1. interstitial O defect in the near-interface region of an amorphous Al2O3/bixbyite In2O3(001) stack, 7.5 Å into the bixbyite In2O3 from interface 1, bonded to 1 In + 2 O at charge +2, bonded to 4 In at charge -2: HISS (remark: one site in one model; not converged with the cell's size; the same calculation in HSE06 missed its lab check) effective U for charge state +1 0.09 eV
2. a Si vacancy near the interface of SiO2 on the polar faces of 4H-SiC (model 3), 5.8 Å into the 4H-SiC from interface 1, the Si face, (0001), of 4H-SiC against SiO2, at a site bonded to 4 C: HISS (remark: one site in one model; the defect moves or rebonds away from this site; the same calculation in HSE06 missed its lab check) effective U for charge state -1 0.62 eV